VCrMnGe [No. 216] (-3.6% uniaxial strain along [110], other dimensions held) was studied in PET-OMat-S (machine-learned potential), where its elastic strain energy equals 16.55 meV atom⁻¹ and its longitudinal stress in uniaxial tension (+) or compression (−) equals -12.10 GPa.
Sc2H2FBr3 [P3m1] (+2.25% shear strain between [11-20] and [0001]) was studied in rev-vdW-DF2, where its elastic strain energy equals 0.185 meV atom⁻¹ and its shear stress component equals 0.154 GPa.
Bi3SbSeTe5 [No. 160] (+2% biaxial strain in the (0001) plane) was studied in PET-OMat-S+D3(BJ) (machine-learned potential), where its elastic strain energy equals 3.898 meV atom⁻¹ and its direction-averaged in-plane stress σip (positive for tension) equals 0.956 GPa.
Co2Pt2Ni3Al7 [P4/mmm] (+2% biaxial strain in the (001) plane) was studied in DFT (PBEsol) (remark: doubtful), where its elastic strain energy equals 1.244 meV atom⁻¹.
YAlGeO5 [No. 55] (+4.5% biaxial strain in the (010) plane, other dimensions held) was studied in PET-OMat-S (machine-learned potential), where its elastic strain energy equals 47.64 meV atom⁻¹ and its direction-averaged in-plane stress σip (positive for tension) equals 13.77 GPa.
Within r2SCAN meta-GGA, ScBiS3 [No. 161] (-1% biaxial strain in the (0001) plane) is found to have an elastic strain energy of 1.715 meV atom⁻¹ and a direction-averaged in-plane stress σip (positive for tension) of -1.091 GPa.
TaCo [No. 221] (-3% biaxial strain in the (001) plane) was studied in DFT-LDA (remark: not the ground state; doubtful), where its elastic strain energy equals -11.37 meV atom⁻¹ and its direction-averaged in-plane stress σip (positive for tension) equals 5.065 GPa.
Within MACE-MPA-0 (machine-learned potential), hafnium silicate [No. 141] (-1% uniaxial strain along [001]) is found to have an elastic strain energy of 1.427 meV atom⁻¹ and a longitudinal stress in uniaxial tension (+) or compression (−) of -4.173 GPa.
Ba3SrNi4O8 [Imm2] (+1% uniaxial strain along [001], other dimensions held) was studied in r2SCAN meta-GGA, where its elastic strain energy equals 0.623 meV atom⁻¹ and its longitudinal stress in uniaxial tension (+) or compression (−) equals 1.630 GPa.
Within Stillinger-Weber (force field), Hg2Zn3S2Te3 [R3m] (+1.5% uniaxial strain along [1-100]) is found to have an elastic strain energy of 1.153 meV atom⁻¹ and a longitudinal stress in uniaxial tension (+) or compression (−) of 0.918 GPa.
delafossite silver indium oxide [No. 166] (-1% biaxial strain in the (11-20) plane) was studied in GAM, where its elastic strain energy equals 2.355 meV atom⁻¹ and its direction-averaged in-plane stress σip (positive for tension) equals -2.200 GPa.
Hg3Zn3Se4Te2 [No. 156] (-3% uniaxial strain along [0001]) was studied in DFT (PBEsol), where its elastic strain energy equals 5.643 meV atom⁻¹ and its longitudinal stress in uniaxial tension (+) or compression (−) equals -2.107 GPa.
V7Cr6 [No. 166] (+1.5% biaxial strain in the (0001) plane) was studied in DFT (PBEsol), where its elastic strain energy equals 5.053 meV atom⁻¹ and its direction-averaged in-plane stress σip (positive for tension) equals 4.760 GPa.
cadmium selenide [No. 136] (+4.5% biaxial strain in the (100) plane) was studied in HSE06 hybrid DFT (remark: doubtful: two programs disagree under PBEsol), where its elastic strain energy equals 20.75 meV atom⁻¹.
Within DFT-LDA, tungsten trisulfide [No. 221] (-0.5% uniaxial strain along [111]) (remark: doubtful: the k-mesh, or the interpolation on it, may be too coarse) is found to have an elastic strain energy of 0.130 meV atom⁻¹ and a longitudinal stress in uniaxial tension (+) or compression (−) of -0.337 GPa.
Within rev-vdW-DF2, tin telluride [No. 62] (+0.8% biaxial strain in the (100) plane) is found to have an elastic strain energy of 0.887 meV atom⁻¹ and a direction-averaged in-plane stress σip (positive for tension) of 0.588 GPa.